Compound & Symmetry & Functional & Result & observed \\
\hline
MgN$_{3}$Ta$_{2}$ & Immm, orthorhombic & r²SCAN & volumetric mass density 11.55 g cm⁻³; energy relative to the most stable decomposition products 167 meV per atom; E$_{coh}$ per atom 6.57 eV per atom; density of states at the Fermi level 0.28 per eV per atom & - \\
BaCaMoO$_{6}$Sr & F$\bar{4}$3m, cubic & r²SCAN & volumetric mass density 5.27 g cm⁻³; energy relative to the most stable decomposition products 37 meV per atom; E$_{coh}$ per atom 5.76 eV per atom & - \\
La$_{3}$O$_{6}$Rh & R$\bar{3}$, rhombohedral & r²SCAN & volumetric mass density 6.60 g cm⁻³; energy relative to the most stable decomposition products 61 meV per atom; E$_{coh}$ per atom 6.40 eV per atom & - \\
Ca7ZnHf12O32 & Cm & r²SCAN & volumetric mass density 6.82 g cm⁻³; energy relative to the most stable decomposition products 86 meV per atom; E$_{coh}$ per atom 7.06 eV per atom & - \\
O$_{19}$Sr$_{8}$V$_{6}$ & Amm2, orthorhombic & r²SCAN & volumetric mass density 5.20 g cm⁻³; energy relative to the most stable decomposition products 9 meV per atom; E$_{coh}$ per atom 5.92 eV per atom & - \\
ordered W$_{0.8}$Mo$_{0.2}$ & I4/m, tetragonal & r²SCAN & volumetric mass density 17.41 g cm⁻³; energy relative to the most stable decomposition products 3 meV per atom; E$_{coh}$ per atom 7.50 eV per atom; density of states at the Fermi level 0.41 per eV per atom & - \\
Fe$_{12}$GaSi$_{3}$ & R$\bar{3}$m, rhombohedral & r²SCAN & volumetric mass density 7.52 g cm⁻³; energy relative to the most stable decomposition products 33 meV per atom; E$_{coh}$ per atom 4.71 eV per atom; density of states at the Fermi level 0.71 per eV per atom & - \\
Ba$_{3}$Mo$_{2}$O$_{7}$ & I4/mmm, tetragonal & r²SCAN & volumetric mass density 6.68 g cm⁻³; energy relative to the most stable decomposition products -5 meV per atom; E$_{coh}$ per atom 5.79 eV per atom & - \\
InO$_{3}$Rh & P2$_{1}$/c, monoclinic & r²SCAN & volumetric mass density 8.01 g cm⁻³; energy relative to the most stable decomposition products 16 meV per atom; E$_{coh}$ per atom 4.61 eV per atom & - \\
cubic CaZrO3 & Pm-3m & r²SCAN & volumetric mass density 4.28 g cm⁻³; E$_{coh}$ per atom 6.66 eV per atom & CaZrO3 (perovskite type, Pnma): density 4.621 g/cm³ (X-ray cell volume) \\
MgSb$_{31}$Sc$_{32}$ & Im$\bar{3}$m, cubic & r²SCAN & volumetric mass density 5.73 g cm⁻³; energy relative to the most stable decomposition products 409 meV per atom; E$_{coh}$ per atom 3.96 eV per atom; density of states at the Fermi level 0.99 per eV per atom & - \\
Fe5In2Si & I4/mmm & r²SCAN & volumetric mass density 7.96 g cm⁻³; energy relative to the most stable decomposition products 219 meV per atom; E$_{coh}$ per atom 4.00 eV per atom; density of states at the Fermi level 0.71 per eV per atom & - \\
C$_{4}$H$_{2}$O$_{3}$ & P2$_{1}$2$_{1}$2$_{1}$, orthorhombic & r²SCAN+rVV10 & volumetric mass density 1.67 g cm⁻³; energy relative to the most stable decomposition products 284 meV per atom; E$_{coh}$ per atom 5.43 eV per atom & - \\
NbVP & Pnma & r²SCAN & volumetric mass density 6.94 g cm⁻³; energy relative to the most stable decomposition products -87 meV per atom; E$_{coh}$ per atom 5.82 eV per atom; density of states at the Fermi level 0.60 per eV per atom & - \\
InAsS & P21/m & r²SCAN+rVV10 & volumetric mass density 5.15 g cm⁻³; energy relative to the most stable decomposition products 32 meV per atom; E$_{coh}$ per atom 3.41 eV per atom & - \\
Au$_{3}$Sr$_{7}$ & P6$_{3}$mc, hexagonal & r²SCAN & volumetric mass density 5.19 g cm⁻³; energy relative to the most stable decomposition products -1 meV per atom; E$_{coh}$ per atom 2.82 eV per atom; density of states at the Fermi level 0.70 per eV per atom & - \\